compound	case	theory	remark	¹⁷O C_Q [MHz]
a-InGaZnO4 (cooling rate 3 K/ps)	O atom (bonded to 4 In; to 4 In and 1 Zn without the defect; 3.54 Å from the defect) at interstitial H (charge -1; as a hydroxyl; nearest metals Ga at 2.3 Å, Ga at 2.5 Å, In at 2.7 Å, In at 2.9 Å and Ga at 2.9 Å)	LAK on r²SCAN geometries	such values missed their lab check; a learned potential made the glass; it may ionize in a larger cell; metals trap two of the electrons, and in HSE06 such forms are almost never as stable as charge +1; includes a lasting rearrangement of the glass	-1.32